First-principles data

crystal  symmetry  case  theory  remark  result
interstitial H2 in a-In2O3  -  mean for sites next to voids, Fermi energy at the conduction band edge, with respect to gaseous H2  DFT-HSE06  a learned potential made the glass; not checked against measurements  formation energy E_f of the intact H2 molecule with charge 0 0.25 eV
reaction Sc(cyclo[CCHCHCHCH])Cp2* → ScCp2* + cyclo[CCHCHCHCH]* on Al/Sc-terminated Al3Sc(111)  -  -  r2SCAN+rVV10//rev-vdW-DF2  the same calculation in rev-vdW-DF2 missed its lab check; the surface itself rearranges  activation barrier relative to the adsorbed reactant 0.76 eV
system of one Si atom and an unsupported graphene layer with one vacant C site  -  -  transition-state theory on HSE06-D3(BJ) on r2SCAN+rVV10 geometries  not checked against measurements; only between two bound sites, not for getting free; rough, by a factor of ten or more; no tunnelling  log₁₀ of the rate in s⁻¹ of crossing the membrane's permeation barrier from the landing site (T = 25 °C) 2.8; log₁₀ of the rate in s⁻¹ of crossing the membrane's permeation barrier from the landing site (T = 400 °C) 8.4
a-SiO2 (4.1 OH/nm²)  -  reaction OH* + FC6H4NH2 → C6H5FN* + H2O, 1.45 nm² supercell, gas pressure 10 Pa  transition-state theory on optB88-vdW//r2SCAN+rVV10  r2SCAN+rVV10 missed its lab check on sticking probabilities; one patch of a glass that a learned potential made; the slab has a lower form  log10 of the net turnover frequency in s⁻¹ at 150 °C, neglecting competing reactions -6.5; log10 of the net turnover frequency in s⁻¹ at 250 °C, neglecting competing reactions -4.8; log10 of the net turnover frequency in s⁻¹ at 350 °C, neglecting competing reactions -4.2; log10 of the net turnover frequency in s⁻¹ at 450 °C, neglecting competing reactions -3.8
bare anatase TiO2(101)  -  ordered monolayer of the alcohol C18H38O (R-OH → RO* + H*, R = octadecyl, H* on a surface anion)  r2SCAN+rVV10 on rev-vdW-DF2 geometries  not checked against measurements; a small difference, which magnifies errors; at one density or more, protons moved, so the layer isn't quite the equation's product  reaction energy ΔEr per molecule inserted into the monolayer (from 2.58 to 3.45 molecules/nm², negative if downhill) -2.3 eV; reaction energy ΔEr per molecule inserted into the monolayer (from 3.45 to 5.17 molecules/nm², negative if downhill) -2.7 eV
amorphous In-Ga oxide (In:Ga = 1:2)  -  O atom (bonded to 1 In and 3 Ga; 3.04 Å from the defect) at an O vacancy holding one H (charge -1; as H on metal; the missing O was bonded to 1 In and 3 Ga; nearest metals In at 2.0 Å, Ga at 2.1 Å, Ga at 2.2 Å, Ga at 2.4 Å and Ga at 3.2 Å)  DFT-r2SCAN  not checked against measurements; a learned potential made the glass; metals trap two of the electrons, and in HSE06 such forms are almost never as stable as charge +1; without the cell's charged background, about 0.2 eV higher per unit of positive charge; with the core hole its sign may differ  O 1s BE shift (initial state only) vs. mean O BE of the defect-free film -0.25 eV; initial-state O 1s core-level binding energy shift relative to the same atom in the defect-free structure -0.17 eV
HfO2:Al (12.5 cat%) in the monoclinic P21/c phase with compensating V_O on 3.12% of sites  -  in-plane lattice fixed to the polar phase's (001) plane at +2% biaxial strain, most stable orientation of this phase, one Hf28Al4O62 special quasirandom structure  r2SCAN+rVV10  not checked against measurements  one third of the trace of the static dielectric tensor at fixed strain 17.7; static relative permittivity perpendicular to the film, strain fixed, long and twofold axes in-plane 20.2; ⟨ε∞⟩ 4.38; lowest principal low-frequency permittivity at constant strain, electronic plus ionic 14.5; middle principal static relative permittivity at fixed strain 17.8; largest principal static dielectric constant at fixed strain 20.8
β-Si3N4(0001) with a mixed termination of 6.0 NH2 nm⁻² and 6.0 NH nm⁻²  -  etch step (*N)2(*NH)HfF + HF(g) → (*N)2HfF2···*NH2 (HF adding across the Hf-N back bond (to *NH); Hf in place of the reacting Si atom; the site also has a dative bond to *NH), supercell cross-section 1.50 nm²  r2SCAN+rVV10  -  highest occupied orbital energy of the initial slab on the absolute vacuum scale -4.55 eV; pre-reaction lowest unoccupied energy level of the slab with respect to vacuum -0.70 eV; Δμ⊥ per cell (initial surface → TS, outward positive) -0.11 e Å
aqueous cleavage of the Si-O bond of Si(OH)3-OH by F⁻ with NH4⁺  -  associative mechanism, 3 additional explicit waters, preformed etchant complex at 1 mol/L  r2SCAN-D4/SMD//B3LYP-D4  this method missed its lab check  effective activation Gibbs energy at 25 °C (maximum rise above the lowest preceding minimum, reactants included) 50.3 kJ mol⁻¹; log10(k_Eyring/s⁻¹) per bond at 25 °C with 1 mol/L pre-associated etchant 4.0
p(2×1)-O/Mo(110) (0.5 ML, threefold hollow)  -  Cl atom (in AlCl2; bonded to Al; Cl-Al 2.12 Å) of reacted AlCl3 (split into AlCl2 (on O) and Cl (on Mo)), areal coverage of 0.89 per square nanometer  r2SCAN ΔSCF on r2SCAN+rVV10 geometries  not checked against measurements; other products may be lower  BE(Cl 2p3/2) + Φ(adsorbate-free surface) − BE(Cl 2p3/2, Cl bonded to Al in AlCl3 gas) -2.36 eV; initial-state term of ΔEB(Cl 2p3/2) relative to Cl attached to Al in AlCl3 gas, after adding the work function Φ of the adsorbate-free surface -0.17 eV; final-state contribution to the Cl 2p3/2 core-level shift relative to Cl bonded to Al in gas-phase AlCl3, with the work function of the adsorbate-free surface added -2.19 eV
the aqueous cleavage of the In-O bond of [In(OH)3-OSi(OH)3]⁻ (a cluster model of a silicate of In) by HCl  -  3 further explicit waters, etchant at 1 mol/L, its parts already together, a path on which the metal first binds the new group  PBE0-D3(BJ)/SMD//B3LYP-D4  this method missed its lab check; the change with temperature is unreliable; the metal has fewer neighbors than in many solids, so may react far more easily than its film; the metal may hold too few waters; ωB97M-V's barriers on metals are below measured ones; forms with a further bridge, which can be much lower, were left out  log10(k_Eyring/s⁻¹) per bond at 80 °C with 1 mol/L pre-associated etchant 8.7
ZrHfO4  Cmmm, no. 65  interstitial Cr atom (Cr(i)), Δμi = 0 for all elements, relative to the elemental phases  r2SCAN with HSE06 band edges  a lower state may be missing; not checked against measurements  formation energy for EF in the middle of the band gap -0.72 eV; defect charge state q (EF at midgap) 3 e
octafluorocyclobutane adsorbed on fluorinated monoclinic HfO2(001), with 7.6 bridging F per nm²  -  coverage 0.95 per nm², intact  r2SCAN+rVV10  one of several forms of this termination; the surface is metastable, as it has a lower form  q_ads (Bader, net) 0.00 e; adsorption-induced vacuum level shift -0.32 eV
amorphous InGaZnO4  -  Zn atom (bonded to 4 O; to 5 O without the defect; 2.58 Å from the defect) at interstitial H (charge -1; as a hydroxyl; nearest metals Zn at 2.6 Å, Ga at 2.7 Å, In at 2.7 Å, Zn at 2.8 Å and Ga at 2.8 Å)  HSE06 on r2SCAN geometries  such values missed their lab check; a learned potential made the glass; metals trap two of the electrons, and in HSE06 such forms are almost never as stable as charge +1  zinc-67 quadrupolar coupling C_Q 22.9 MHz
epsilon-Cu3Sn  Pmmn  with the a axis shorter than b  LAK  not checked against measurements  ρ₀λ product along a (constant mean free path approximation) 9.54 ×10⁻¹⁶ Ω m²; (ρ₀λ)_b, constant mean free path 9.34 ×10⁻¹⁶ Ω m²; (ρ₀λ)_c, constant mean free path 10.3 ×10⁻¹⁶ Ω m²; product of bulk resistivity and electron mean free path, averaged over current directions, with constant mean free path 9.72 ×10⁻¹⁶ Ω m²
gas-phase dissociative electron attachment e⁻ + tBuSH → (CH3)2CSH + CH3⁻  -  parent molecule: tert-butanethiol  PBE0-D3(BJ)//ωB97X-D3(BJ)  not checked against measurements  thermodynamic energy threshold E_thr at 0 K 3.39 eV